formula & space group & method & remark & result & experiment \\
\hline
titanium iron nitride Ti3FeN & Pm-3m & r²SCAN & - & magnetic moment per atom 0.42 μB per atom & - \\
thulium chromium germanide TmCrGe & Pnma & r²SCAN & 4f moments left out & maximum atomic magnetic moment μ_max 3.49 μB; saturation magnetization 0.00 T; magnitude of the spin polarisation of the Fermi-level density of states 0.00 %; energy of the lowest non-ferromagnetic order relative to the ferromagnetic state -255 meV per magnetic atom & - \\
zircon GdVO4 & - & r²SCAN & - & theoretical density 5.48 g/cm3; ΔE vs. competing phases -211 meV/atom; atomization energy per atom 6.59 eV atom⁻¹ & density 5.48 g/cm³ (zircon, single crystal) \\
Cr3GeC & Cmcm & r²SCAN & - & G-modulus 95 GPa; elastic modulus 232 GPa & - \\
Ba2MgMn2Zn5Ge2As2 & I4/mmm & r²SCAN & - & G-modulus 33 GPa; elastic modulus 83 GPa & - \\
iridium tungsten oxide Ir2WO7 & Pmmm & r2SCAN+rVV10 & - & theoretical density 8.48 g/cm3; ΔE vs. competing phases 333 meV/atom; atomization energy per atom 5.55 eV atom⁻¹; DOS at the Fermi level 0.29 per eV per atom & - \\
tetragonal Ba2YTaO6 & - & an optimally tuned hybrid (PBE-based, with a spin-orbit correction) & - & theoretical difference between the minimum direct gap and the fundamental gap with the optimally tuned hybrid functional 0.00 eV & - \\
Na3BP2O8(100) & C2/c & r²SCAN & - & surface energy γ 0.58 J/m² & - \\